First-principles data

At the rev-vdW-DF2//r2SCAN+rVV10 level, the reaction O-H* + (O)2AlMe* → (O)3Al* + CH4 (later ligand exchange; following O-H* + AlMe3 → O-AlMe2* + CH4 and then O-H* + O-AlMe2* → (O)2AlMe* + CH4; the grafted Al is bonded to two O and one OH of the surface) on amorphous SiO<sub>2</sub> with 4.1×10¹⁴ OH/cm² (1.45 nm² cell) (remark: r2SCAN+rVV10 missed its lab check on barriers; one patch of a glass that a learned potential made) shows an E<sub>act</sub> of 0.98 eV.